substitutional I on the Se site in freestanding 2H-MoSe<sub>2</sub> monolayer by r²SCAN+rVV10 (remark: not checked against measurements) → neutral defect formation energy (solid iodine and solid selenium references) 2.01 eV
substitutional nitrogen impurity (N_O) in amorphous In-Ga-Zn-O of composition In:Ga:Zn = 1:1:2, charge +1, as N bonded to an O, with O bonded to Ga at 1.91 Å, Ga at 2.01 Å, Zn at 2.26 Å, and N bonded to Zn at 1.94 Å, Zn at 2.01 Å, In at 2.18 Å by r2SCAN (remark: a learned potential made the glass; the holes would rather be in the valence band) → interatomic distance of the O–N bond 1.564 Å, highest harmonic frequency from a partial Hessian of the defect atoms only 691 1/cm, net charge on that O (Bader partitioning) -0.95 e, net charge on that N (Bader partitioning) -0.83 e